Computed values

Within HSE06, KNaNbOF5 (P4/nmm) is found to have a calculated smallest direct gap of 6.467 eV.
Au6CuIn2 (P4_2/mnm) was studied in r2SCAN, where its average volume per atom equals 17.6 Å3/atom.